DFT results

Crystal & Space group & System & Theory & Remark & Energy per atom referenced to the Cm-ordered phase with 75% unlike pairs [meV/atom] \\
\hline
monoclinic GeSiO4 & Cm & Cm-ordered, unlike-pair fraction 25% & PBEsol+D3 & doubtful: it includes the strain energy of another functional's geometry & -0.202 \\